Calculated properties

We ran r2SCAN+rVV10 on HCl adsorbed on amorphous Al2O3 with 7.2 F per nm² (coverage 0.90 × 10¹⁴ cm⁻², molecular state) (remark: one small patch, and a learned potential made the glass; the surface is metastable, as it has a lower form; a bond of the surface opens) and found that its surface distortion energy is 0.58 eV, its adsorbate strain energy (distortion/interaction analysis) is 0.09 eV, its ΔE_int of the deformed adsorbate and slab is -1.35 eV, its E_c^nl contribution to E_ads is -0.11 eV, its ΔZPE of adsorption is 0.06 eV and its top harmonic vibrational wavenumber of the adsorbate is 2026 1/cm. When the reaction S (adatom) + Ge (top layer) → S (top layer) + Ge (adatom) (an adatom's exchange into the top layer) on clean Si(001)-2×1 whose outermost atomic layer is Ge (2.36 nm² surface cell) is calculated with transition-state theory on RPBE//r2SCAN+rVV10 (remark: not checked against measurements; a spin crossing wasn't calculated; its electronic state is in doubt), the log10 k (k in s⁻¹) at 400 °C is 6.4, the log10 k (k in s⁻¹) at 600 °C is 8.0, the log10 k (k in s⁻¹) at 800 °C is 9.0 and the log10 k (k in s⁻¹) at 1000 °C is 9.6. When the polar dissociation of an isolated SnCl(OH)3 molecule to SnCl(OH)2⁺ and OH⁻ by electron impact is calculated with PBE0-D3(BJ)//ωB97X-D3(BJ) (remark: not checked against measurements), the thermochemical threshold E_th(0 K) is 10.25 eV. We ran HSE06 on the point defect Pt_i in alpha-quartz SiO2 (spin-polarized, total moment 1 μB at charge state -1 and 0 μB at charge state -2, not the lowest-energy structure but a metastable one at charge state -2) (remark: one charge is never the lowest (negative U); such barriers missed their lab check, and real ones can be far lower) and found that its classical electron capture barrier at charge -1 from the configuration coordinate diagram is 0.01 eV and its E_b (Marcus), electron capture, q = -1 is 0.00 eV. When rutile PtO2 (crystal structure from r2SCAN) is calculated with LAK (remark: it has a gap, or nearly one, in some functional, so may be no metal; the lattice has imaginary phonons at 295 K in one or more functionals), the v_F (Fermi-surface average) is 2.33 ×10⁵ m/s. We ran r2SCAN+rVV10 on the ligand transfer F* + BCl3 → Cl* + BFCl2, which hands Cl to a top Si atom (originally bonded to 3 N and 1 F) on β-Si3N4(0001) at a coverage of 6.0 F nm⁻² plus 6.0 NH nm⁻² (1.50 nm² surface cell) and found that its difference in zero-point energy between the transition state and the adsorbed state (TS minus adsorbed) is -0.01 eV, its ZPE(TS) − ZPE(separated reactants) is 0.01 eV, its ZPE correction to E_ads before reaction is 0.01 eV and its change in zero-point energy from the separated reactants to the separated products is 0.00 eV. When the point defect Si_i in cubic Dy2O3 is calculated with r2SCAN with HSE06 band edges (remark: a lower state may be missing; an unsure finite-size correction; the host's gap may be too narrow; 4f levels left out), the (4+/2+) defect level above the top of the valence band is 3.37 eV and the (4+/2+) defect level below the bottom of the conduction band is 2.08 eV. When SiF2I2* dissociation to SiF2I* + I* on the CoSi(100) surface exposing both Co and Si is calculated with harmonic transition-state theory on RPBE//rev-vdW-DF2, the log10(k_f/s⁻¹) at 200 °C is 11.4, the log10(k_f/s⁻¹) at 300 °C is 11.6, the log10(k_f/s⁻¹) at 400 °C is 11.8, the log10 of the reverse reaction rate per site in s⁻¹ at unit coverages and 300 °C is -1.7 and the log10 of the fraction of gas-phase collisions with the surface that lead to reaction at 300 °C is -4.6. When gaseous c-C4F7⁺ (singlet, cation of: heptafluorocyclobutyl radical) is calculated with ωB97X-D3(BJ), the lowest F Hirshfeld atomic charge is -0.01 e, the most positive Hirshfeld charge on a single F atom is 0.18 e, the lowest C Hirshfeld atomic charge is 0.14 e and the most positive Hirshfeld charge on a single C atom is 0.33 e. When the reaction O-H* + MoO2(acac)2 → O-MoO(OH)(acac)2* (MoO2(acac)2 = bis(acetylacetonato)dioxomolybdenum) on a-Ta2O5 (4.7 OH/nm²) (1.27 nm² supercell) is calculated with HSE06-D3(BJ)//r2SCAN+rVV10 (remark: not checked against measurements; one patch of a glass that a learned potential made; the slab has a lower form), the ΔE_rxn (separated reactants → adsorbed products) is -0.89 eV. We ran B3LYP-D4/C-PCM on the second transition state for Si–Sn bond breaking in SiGeSn etching by liquid water (cluster model SiH2(OH)-SnH3) (3 further explicit waters, in pure water, direct path with no adduct; at this point: H transfer) and found that its length of the Si–Sn bond to the leaving group is 4.541 Å and its magnitude of the imaginary wavenumber is 1309 1/cm. We ran r2SCAN on RuAl [Pm-3m] (under [111] uniaxial tensile stress) (remark: run without spin, though a magnetic state lies lower at the highest stress) and found that its stored elastic energy at 1% elongation is 1.3 meV atom⁻¹, its stored elastic energy at 2.5% elongation is 7.9 meV atom⁻¹, its stored elastic energy at 5% elongation is 29.0 meV atom⁻¹, its stored elastic energy at 7.5% elongation is 60.2 meV atom⁻¹, its stored elastic energy at 10% elongation is 98.7 meV atom⁻¹ and its stored elastic energy at 12.5% elongation is 141.8 meV atom⁻¹. We ran transition-state theory on r2SCAN+rVV10 on the reaction Ru(EtCp)(dmpd) → C14H19Ru* + H* (by C-H scission, on the surface's metal atoms; Ru(EtCp)(dmpd) = (2,4-dimethylpentadienyl)(ethylcyclopentadienyl)ruthenium) on bare TiN(100) (1.16 nm² cell, gas at 10 Pa) (remark: this method missed its lab check on sticking probabilities; its electronic state is in doubt) and found that its Arrhenius activation energy of the reaction from the adsorbed state at 250 °C is 1.50 eV, its log10 of the pre-exponential factor for the reaction from the adsorbed state in s⁻¹ at 250 °C is 12.7, its lg(k/s⁻¹) for the reaction starting from the adsorbed state, 250 °C is -1.8, its lg(k_rev/s⁻¹), T = 250 °C is 2.1 and its log10 γ (γ = reaction probability per collision) at 250 °C is -9.1. We ran DD-PBE0 on HSE06 geometries on Mn on In's site in bixbyite In2O3 [Ia-3] (charge +1, spin 3/2, on the In site with 6 O at a mean 2.18 Å, about S6 symmetry, nucleus: Mn with 6 O at 1.96 Å, part of the defect and with the most spin) and found that its Voronoi atomic spin population ρ is 3.114 electrons. When the point defect Zn_i in Si (charge +1, spin 1/2, about Td symmetry, nucleus: Si with 4 Si at 2.35 to 2.36 Å, 9.73 Å from the atom with the most spin, mean of 12 alike) is calculated with PBEsol on HSE06 geometries (remark: probably depends on the cell's size; the isotropic part lacks core polarization), the isotropic hyperfine constant a(²⁹Si) is -2.90 MHz and the axial spin-dipolar term b of the ²⁹Si A-tensor (A∥ = a_iso + 2b) is -0.30 MHz. When scission of surface-bound Si(CH3)2 into surface-bound SiCH3 and CH3 on W(110) is calculated with r2SCAN+rVV10//rev-vdW-DF2 (remark: the same calculation in rev-vdW-DF2 missed its lab check), the E_a from the adsorbed reactant is 0.16 eV.